We ran r2SCAN+D3(BJ) on Cd replacing Ag (5-fold site) in BaAg3Sn (I4mm, No. 107) (1 in 15) (remark: doubtful: the average over energy may be far from the value at the Fermi level itself, and can even change the other way) and found that its DOS near EF (about ±0.4 eV) is 0.384 states/eV per atom. We ran AM05 on Sn6Te2Se3 (C2) and found that its DOS near EF (about ±0.4 eV) is 0.387 states/eV per atom. When neutral antisite Cu on the Mg sublattice in SrMgCu2 (P6_3/mmc, No. 194) (32-atom cell) is calculated with DFT-LDA, the DOS near EF (about ±0.4 eV) is 0.463 states/eV per atom. We ran HSE on Sr2PdZn3Ga4 (C222, No. 21) and found that its DOS near EF (about ±0.4 eV) is 0.344 states/eV per atom. When Sc replacing Nb in NbMo7 (R-3m, No. 166) (1 in 4) is calculated with r²SCAN, the DOS near EF (about ±0.4 eV) is 0.499 states/eV per atom. When neutral antisite Al on the Cu sublattice (next to 6 Al and 8 Cu) in Cu4Al3 (R-3, No. 148) (28-atom cell) is calculated with WC, the DOS near EF (about ±0.4 eV) is 0.262 states/eV per atom. When a Cr substitutional in Ir (iridium) (1 in 27) is calculated with GGA-PBEsol, the DOS near EF (about ±0.4 eV) is 0.849 states/eV per atom. We ran HSE on Ta2WB6 (R-3m, No. 166) and found that its DOS near EF (about ±0.4 eV) is 0.285 states/eV per atom. We ran HSE on the neutral Ir vacancy in Ca2IrAgC (P4/mmm, No. 123) (30-atom cell) and found that its DOS near EF (about ±0.4 eV) is 0.278 states/eV per atom. We ran optB88-vdW on a neutral Hf-on-Mg antisite in MgSc2Hf (P4/mmm) (48-atom cell) and found that its DOS near EF (about ±0.4 eV) is 1.165 states/eV per atom. We ran r²SCAN on neutral antisite Zn on the Cu sublattice in MnCu4ZnAl2 (P4/mmm, No. 123) (32-atom cell) and found that its DOS near EF (about ±0.4 eV) is 0.310 states/eV per atom, its spin polarization near the Fermi level is -20.36 %, its M_tot per cell is 14.48 μB and its maximum local spin moment is 3.673 μB. When the neutral In vacancy (site 2 of 2) in ordered In0.6Al0.4As (C2/m, No. 12) (30-atom cell) is calculated with DFT-LDA, the DOS near EF (about ±0.4 eV) is 0.512 states/eV per atom. When Ta replacing Ca (8-fold site) in Ca3Ir2Si4 (C2/m, No. 12) (1 in 9) is calculated with r²SCAN, the DOS near EF (about ±0.4 eV) is 0.396 states/eV per atom. When neutral antisite Fe on the Ni sublattice (site 5 of 5) in Mn2FePdNi8 (Amm2, No. 38) (24-atom cell) is calculated with HSE, the DOS near EF (about ±0.4 eV) is 0.205 states/eV per atom, the spin polarization near the Fermi level is 1.01 %, the M_tot per cell is 37.85 μB and the maximum local spin moment is 4.018 μB. When Li replacing Co in delafossite PtCoO2 (1 in 7) is calculated with HSE, the DOS near EF (about ±0.4 eV) is 0.198 states/eV per atom. When Fe substituting for Cu in La2Cu2O5 (Pbam) (1 in 8) is calculated with GGA-PBEsol, the DOS near EF (about ±0.4 eV) is 0.298 states/eV per atom, the spin polarization near the Fermi level is -15.33 %, the M_tot per cell is 3.107 μB and the maximum local spin moment is 2.831 μB.